DFT results

- CdMgZnO3 (Cm): RPBE energy of mixing from CdZn2O3 and CdMg2O3 in the Cm structure -4.212 meV/atom